Simulation summary

| compound | space group | method | remark | highest phonon wavenumber at q = 0 (without LO–TO splitting) [cm-1] |
|---|---|---|---|---|
| MgNiTi2O6 | No. 146 | SevenNet-l3i5+D3(BJ) (machine-learned potential) | without LO-TO splitting | 678 |